Calculated properties

r2SCAN with HSE06 band edges run on Al11 N1 O15 [P1, no. 1], V_N center (remark: further charges may be stable) finished: (0/-) thermodynamic transition level above the valence band edge = 5.88 eV, (0/-) thermodynamic transition level below the conduction band edge = 0.08 eV
r2SCAN with HSE06 band edges run on NASICON-type NaHf2(AsO4)3, Si_As center (remark: further charges may be stable) finished: (0/-) thermodynamic transition level above the valence band edge = 1.78 eV, (0/-) thermodynamic transition level below the conduction band edge = 4.42 eV